First-principles data

Crystal & System & Method & Remark & C_Q(¹¹⁵In) [MHz] \\
\hline
amorphous InGaZnO4 (cooled at 270 K/ps) & In atom (bonded to 5 O at 2.05 to 2.22 Å), defect-free, quenched sample 2 & HSE06 on r2SCAN geometries & such values missed their lab check, which had only other elements; a learned potential made the glass; the sign means little, as η is near 1 & 252 \\